Ni3Cs2Se4 [Fmmm] | PBE | volume: 29 Å³ per atom